Task: estimate the PET-OMat-S (machine-learned potential) result for AgCu3Al6 (#156).
Answer: Hill shear modulus 28.10 GPa, VRH Young's modulus 76.60 GPa, C11 141.0 GPa, C12 83.75 GPa, C13 55.67 GPa and C33 166.8 GPa

Q: What does MACE-MPA-0 (machine-learned potential) give for TaCoIr (Pmm2)?
A: The Hill shear modulus is 110.1 GPa, the VRH Young's modulus is 291.4 GPa, the highest phonon frequency at q = 0 for the cell used in the calculation is 225.1 cm^-1, the energy per atom referenced to the Pmmm atomic arrangement is -1.582 meV atom⁻¹, the VRH Poisson's ratio is 0.324 and the longitudinal wave speed c_L in a polycrystal is 5.014 km/s.

Task: estimate the PET-MAD-S 1.6 (machine-learned potential) result for Ta2Ga3 (P-1).
Answer: Hill shear modulus 84.01 GPa, VRH Young's modulus 207.2 GPa, VRH Poisson's ratio 0.233, longitudinal wave speed c_L in a polycrystal 4.555 km/s, S-wave velocity of the polycrystalline material 2.686 km/s and elastic-constant Debye temperature T_D 349.6 K

Q: What does PET-OMAD-S (machine-learned potential) give for NbHf2TaSi4 (Pmmm)?
A: The Hill shear modulus is 52.13 GPa, the VRH Young's modulus is 140.6 GPa, the VRH Poisson's ratio is 0.348, the longitudinal wave speed c_L in a polycrystal is 4.865 km/s, the S-wave velocity of the polycrystalline material is 2.348 km/s and the elastic-constant Debye temperature T_D is 309.8 K.